DFT results

[r2SCAN] TiPtGa [No. 8]: nearest neighbours (Ti–Pt) = 2.52 Å, nearest neighbours (Pt–Ga) = 2.55 Å
[r2SCAN] MgAg4In [No. 12]: nearest neighbours (Ag–Ag) = 2.87 Å, nearest neighbours (Mg–Ag) = 2.88 Å, nearest neighbours (Ag–In) = 2.89 Å
[r2SCAN+U] AgCoPuCl6 [P-31c]: nearest neighbours (Co–Cl) = 2.47 Å, nearest neighbours (Pu–Cl) = 2.73 Å, nearest neighbours (Ag–Cl) = 2.78 Å
[r2SCAN] Sr2Au3Al [No. 25]: nearest neighbours (Au–Al) = 2.54 Å, nearest neighbours (Au–Au) = 2.81 Å, nearest neighbours (Sr–Au) = 3.23 Å
[r2SCAN] LaUZn2Sb2O2 [P4mm]: nearest neighbours (U–O) = 2.37 Å, nearest neighbours (La–O) = 2.42 Å, nearest neighbours (Zn–Sb) = 2.71 Å
[r2SCAN] Sc3Ta2NbC6 [No. 12]: nearest neighbours (Ta–C) = 2.22 Å, nearest neighbours (Nb–C) = 2.23 Å, nearest neighbours (Sc–C) = 2.32 Å
[r2SCAN] CaLa2SnO6 [No. 146]: nearest neighbours (Sn–O) = 2.06 Å, nearest neighbours (Ca–O) = 2.27 Å, nearest neighbours (La–O) = 2.35 Å
[r2SCAN+rVV10] K3Bi2PuS6 [C2/m]: nearest neighbours (Pu–S) = 2.81 Å, nearest neighbours (Bi–S) = 2.84 Å, nearest neighbours (K–S) = 3.17 Å
[r2SCAN] K2SrBe2Cl8 [No. 166]: nearest neighbours (Be–Cl) = 1.99 Å, nearest neighbours (K–Cl) = 2.97 Å, nearest neighbours (Sr–Cl) = 3.07 Å
[r2SCAN] K4B10O15(OH)4 [No. 15]: nearest neighbours (H–O) = 0.98 Å, nearest neighbours (B–O) = 1.35 Å, nearest neighbours (K–O) = 2.69 Å
[r2SCAN+rVV10] Na2PaPuSe4 [No. 10]: nearest neighbours (Pa–Se) = 2.89 Å, nearest neighbours (Pu–Se) = 2.95 Å, nearest neighbours (Na–Se) = 2.98 Å
[r2SCAN] Ca3Ni3In [No. 63]: nearest neighbours (Ni–Ni) = 2.34 Å, nearest neighbours (Ni–In) = 2.61 Å, nearest neighbours (Ca–Ni) = 2.87 Å